Simulation summary

Q: What does MACE-MPA-0 (machine-learned potential) give for Zn₂Au₂Pd in No. 166 (remark: without LO-TO splitting)?
A: The highest phonon wavenumber at q = 0 (without LO–TO splitting) is 155 cm⁻¹.

Q: What does DFT (LDA) give for Ba2Mg in I4/mmm (remark: doubtful: it relaxed to a cell whose proportions differ from the given one's by over 8%; without LO-TO splitting)?
A: The highest phonon wavenumber at q = 0 (without LO–TO splitting) is 175 cm⁻¹.

Task: estimate the hybrid DFT (HSE06) result for TiCoPtGa in I-4m2 (at 4 GPa) (remark: without LO-TO splitting).
Answer: highest phonon wavenumber at q = 0 (without LO–TO splitting) 298 cm⁻¹

Task: estimate the DFT (r2SCAN) result for VCu₂AuSe₄ in No. 111 (remark: without LO-TO splitting).
Answer: highest phonon wavenumber at q = 0 (without LO–TO splitting) 331 cm⁻¹

Q: What does DFT (r2SCAN) give for SiN₂ in No. 205 (-1% [111] uniaxial strain) (remark: without LO-TO splitting)?
A: The highest phonon wavenumber at q = 0 (without LO–TO splitting) is 1037 cm⁻¹.

Q: What does DFT (r2SCAN) give for Mg₄Sb₂O in No. 139 (remark: without LO-TO splitting)?
A: The highest phonon wavenumber at q = 0 (without LO–TO splitting) is 372 cm⁻¹.

Task: estimate the DFT (r2SCAN) result for Nb2Ni in P63/mmc (remark: without LO-TO splitting).
Answer: highest phonon wavenumber at q = 0 (without LO–TO splitting) 210 cm⁻¹

Task: estimate the DFT (r2SCAN) result for MgPb3Se3Te in R3m (on the lattice of CdPb3Se3Te) (remark: without LO-TO splitting).
Answer: highest phonon wavenumber at q = 0 (without LO–TO splitting) 271 cm⁻¹

Task: estimate the PET-OMat-S (machine-learned potential) result for hcp Au in P63/mmc (remark: without LO-TO splitting).
Answer: highest phonon wavenumber at q = 0 (without LO–TO splitting) 135 cm⁻¹

Q: What does DFT (PBEsol) give for TaNiRhZn in I-4m2 (remark: without LO-TO splitting)?
A: The highest phonon wavenumber at q = 0 (without LO–TO splitting) is 224 cm⁻¹.

Task: estimate the DFT (PBEsol) result for AlScIn2N4 in P2/m (remark: without LO-TO splitting).
Answer: highest phonon wavenumber at q = 0 (without LO–TO splitting) 635 cm⁻¹

Q: What does DFT (PBEsol) give for Mg6TiO8 in Fm-3m (-0.75% uniaxial strain along [001]) (remark: without LO-TO splitting)?
A: The highest phonon wavenumber at q = 0 (without LO–TO splitting) is 651 cm⁻¹.

Task: estimate the PET-MAD-S 1.6 (machine-learned potential) result for Ta₂ZrNbSi₂ in No. 42 (remark: without LO-TO splitting).
Answer: highest phonon wavenumber at q = 0 (without LO–TO splitting) 386 cm⁻¹

Q: What does DFT (r2SCAN) give for Ni₂Pt₃Ba in No. 191 (remark: without LO-TO splitting)?
A: The highest phonon wavenumber at q = 0 (without LO–TO splitting) is 257 cm⁻¹.

Q: What does DFT (r2SCAN) give for TiCo₂Si₂ in No. 139 (remark: without LO-TO splitting)?
A: The highest phonon wavenumber at q = 0 (without LO–TO splitting) is 560 cm⁻¹.

Task: estimate the DFT (PBEsol) result for ordered AlAs₀.₂Sb₀.₈ in No. 160 (at 6 GPa) (remark: without LO-TO splitting).
Answer: highest phonon wavenumber at q = 0 (without LO–TO splitting) 388 cm⁻¹

Q: What does DFT (r2SCAN) give for TaLaSrBaO₆ in No. 8 (remark: without LO-TO splitting)?
A: The highest phonon wavenumber at q = 0 (without LO–TO splitting) is 779 cm⁻¹.

Task: estimate the DFT (PBEsol) result for RhCaO₆I in No. 149 (cell parameters taken from BaRhO₆I) (remark: without LO-TO splitting).
Answer: highest phonon wavenumber at q = 0 (without LO–TO splitting) 590 cm⁻¹

Task: estimate the MACE-MPA-0+D3(BJ) (machine-learned potential) result for Ca3LaY3O9 in R3 (remark: without LO-TO splitting).
Answer: highest phonon wavenumber at q = 0 (without LO–TO splitting) 599 cm⁻¹

Q: What does HSE12s give for AlMoB₄ in No. 191 (remark: without LO-TO splitting)?
A: The highest phonon wavenumber at q = 0 (without LO–TO splitting) is 924 cm⁻¹.

Task: estimate the r2SCAN+D3(BJ)-ATM result for Zn₂Li₂RbCsO₄ in No. 21 (remark: without LO-TO splitting).
Answer: highest phonon wavenumber at q = 0 (without LO–TO splitting) 568 cm⁻¹

Task: estimate the PET-OMat-S (machine-learned potential) result for V₄MoZr in No. 216 (remark: without LO-TO splitting).
Answer: highest phonon wavenumber at q = 0 (without LO–TO splitting) 333 cm⁻¹

Task: estimate the DFT (r2SCAN) result for NaScPb2O6 in R3 (+1% biaxial strain in the (10-10) plane) (remark: without LO-TO splitting).
Answer: highest phonon wavenumber at q = 0 (without LO–TO splitting) 580 cm⁻¹

Task: estimate the DFT (PBEsol) result for CuSi₂ in No. 123 (remark: without LO-TO splitting).
Answer: highest phonon wavenumber at q = 0 (without LO–TO splitting) 275 cm⁻¹